Formula, Space group, Case, Theory, Remark, Result
Pb_Sn defect in a free-standing 1T-SnS₂ monolayer, -, -, r²SCAN+rVV10, such values missed their lab check, charge-state transition level (-/0) referenced to the VBM 1.73 eV; charge-state transition level (-/0) under the CBM 0.22 eV; position of the 0/-1 defect transition level relative to E_vac -5.38 eV; charge-state transition level (2-/-) referenced to the VBM 2.38 eV; charge-state transition level (2-/-) under the CBM -0.43 eV; position of the -1/-2 defect transition level relative to E_vac -4.73 eV
α-gallium sesquioxide, -, Nb replacing Ga, DD-RSH-CAM, less sure for a partly filled d or f shell; the host's gap may be too wide, charge-state transition level (+/2+) referenced to the VBM 4.49 eV; charge-state transition level (+/2+) under the CBM 1.41 eV; charge-state transition level (0/+) referenced to the VBM 5.38 eV; charge-state transition level (0/+) under the CBM 0.53 eV
HfZrO₄ (hafnium zirconate), Cmmm, Mg in an interstitial position, r²SCAN with HSE06 band edges + a polaron self-interaction correction, a lower state may be missing; the host's gap may be too narrow, charge-state transition level (+/2+) referenced to the VBM 4.65 eV; charge-state transition level (+/2+) under the CBM 0.65 eV
H on Te's site in free-standing monolayer 2H-MoTe2, -, -, r²SCAN+rVV10+SOC, such values missed their lab check, charge-state transition level (0/+) referenced to the VBM 0.10 eV; charge-state transition level (0/+) under the CBM 0.93 eV; position of the +1/0 defect transition level relative to E_vac -4.84 eV; charge-state transition level (-/0) referenced to the VBM 0.80 eV; charge-state transition level (-/0) under the CBM 0.24 eV; position of the 0/-1 defect transition level relative to E_vac -4.15 eV
oxygen interstitial (O_i) in amorphous In-Ga oxide with In:Ga = 1:2, -, "at a site where it rests at charge 0 as a peroxide ion, with O bonded to Ga at 1.95 Å, In at 2.20 Å, and O bonded to Ga at 2.02 Å, In at 2.17 Å", hybrid DFT (HSE06), "a learned potential made the glass; not checked against measurements, and a related check on crystals missed; one site in one model", charge-state transition level (2-/0) referenced to the VBM 1.86 eV
diamond cubic Si, Fd-3m, "Au on Si's site next to C on Si's site, net spin 1 μB at charge 0 and 2 μB at charge -1", DFT (r2SCAN), the spin is unsure; this method missed its lab check, charge-state transition level (-/0) referenced to the VBM 0.43 eV; charge-state transition level (-/0) under the CBM 0.35 eV
Cr interstitial within a freestanding 2H-WS₂ monolayer, -, -, rev-vdW-DF2, the same atoms are lower as another defect; its spin or shape changed in this method; such values missed their lab check, charge-state transition level (0/+) referenced to the VBM 0.05 eV; charge-state transition level (0/+) under the CBM 1.82 eV; position of the +1/0 defect transition level relative to E_vac -5.88 eV; charge-state transition level (-/0) referenced to the VBM 1.78 eV; charge-state transition level (-/0) under the CBM 0.08 eV; position of the 0/-1 defect transition level relative to E_vac -4.15 eV
hexagonal lanthanum sesquioxide, -, "N-H pair (N_O–Hᵢ), in its lowest form at each charge", DD-r²SCAN, the pair may not be bound; not checked against measurements, charge-state transition level (2-/0) referenced to the VBM 4.57 eV; pressure coefficient of the (0/-2) transition level relative to the valence band maximum 6 meV/GPa; ∂(E_CBM − ε(0/-2))/∂P -3 meV/GPa
t-tellurium, -, substitutional H impurity, r²SCAN+rVV10 with HSE06 band edges, "an unsure finite-size correction; spin-orbit coupling matters here, and is left out; this method missed its lab check", charge-state transition level (-/+) referenced to the VBM 0.14 eV; charge-state transition level (-/+) under the CBM 0.47 eV
substitutional H on the S site in freestanding 2H-MoS₂ monolayer, -, -, rev-vdW-DF2, such values missed their lab check, charge-state transition level (0/+) referenced to the VBM 0.48 eV; charge-state transition level (0/+) under the CBM 1.25 eV; position of the +1/0 defect transition level relative to E_vac -5.68 eV; charge-state transition level (-/0) referenced to the VBM 1.48 eV; charge-state transition level (-/0) under the CBM 0.24 eV; position of the 0/-1 defect transition level relative to E_vac -4.68 eV
an adatom of Al on free-standing monolayer 1T-PtSe2, -, -, rev-vdW-DF2, the same atoms are lower as another defect; such values missed their lab check, charge-state transition level (+/2+) referenced to the VBM -0.82 eV; charge-state transition level (+/2+) under the CBM 2.13 eV; position of the +2/+1 defect transition level relative to E_vac -6.68 eV
wurtzite indium mononitride, P6₃mc, W in an interstitial position, HSE06 + a hydrogenic model with r²SCAN's band mass, "an unsure finite-size correction; a lower state may be missing; spin-orbit coupling matters here, and is left out; a less sure level; less sure for a partly filled d or f shell; this method missed its lab check", charge-state transition level (+/2+) referenced to the VBM 0.66 eV; charge-state transition level (+/2+) under the CBM 0.02 eV; charge-state transition level (0/+) referenced to the VBM 0.68 eV; charge-state transition level (0/+) under the CBM 0.00 eV